Simulation summary

Formula, Case, Functional, Remark, Shortest Zr–Cl bond [Å], Maximum Zr–Cl bond length [Å], Distance from adsorbate Zr to the bonded surface O atom [Å], Vertical position with respect to the top non-H surface atom prior to adsorption [Å]
amorphous SiO2 with 4.1 Si-CH3 per nm², "Zr atom (in Cl3Zr; bonded to 3 Cl, and to O of the surface) of reacted ZrCl4 (split into Cl3Zr (on O) and Cl (on Si)), coverage 0.69 per nm²", r²SCAN+rVV10, "one small patch, and a learned potential made the glass; other products may be lower", 2.34, 2.35, 1.91, 1.4